Computed values

[DFT-r2SCAN] Ti5Si3 (pentatitanium trisilicide) (P63/mcm), diffusion of interstitial S, at the highest saddle for diffusion along [001], S next to 3 Ti: vibrational energy ħω of S in the fixed host (lower of two modes across the path) = 51 meV, vibrational energy ħω of S in the fixed host (higher of two modes across the path) = 51 meV